Calculated properties

Task: estimate the r²SCAN result for YMn2Si2 (I4/mmm).
Answer: depth of absorption at 30.4 nm by TDDFT 20.1 nm, depth of absorption at 58.4 nm by TDDFT 27.3 nm, reflectance at 30.4 nm by TDDFT 0.98 % and reflectance at 58.4 nm by TDDFT 5.6 %

Task: estimate the r²SCAN result for cadmium oxide (Fm-3m, No. 225).
Answer: depth of absorption at 30.4 nm by TDDFT 8.5 nm, depth of absorption at 58.4 nm by TDDFT 11.5 nm, reflectance at 30.4 nm by TDDFT 2.03 % and reflectance at 58.4 nm by TDDFT 5.95 %